Task: estimate the HSE06 at r2SCAN's lattice result for La on Hf's site next to P on Si's site in HfSiO4 (space group I41/amd) (charge 0, C2v symmetry).
Answer: average distance between the defect P atom and 4 neighboring O atoms 1.532 Å

Q: What does r2SCAN meta-GGA give for an In atom (with a share of the trapped electrons; neighbours O at 2.08, 2.16, 2.16 and 2.51 Å; nearest metal Ga at 2.71 Å; 1.9 Å from the defect) at an O vacancy (charge 0; the missing O was bonded to 2 In and 2 Ga; nearest metals In at 1.9 Å, Ga at 1.9 Å, Ga at 2.4 Å, In at 2.4 Å and In at 3.6 Å) in amorphous oxide with a metal composition of In:Ga:Zn = 2:3:1 (remark: such values missed their lab check, which had only other elements; a learned potential made the glass)?
A: The ¹¹⁵In NQCC (C_Q) is -193 MHz and the asymmetry parameter of the nuclear quadrupole interaction is 0.55.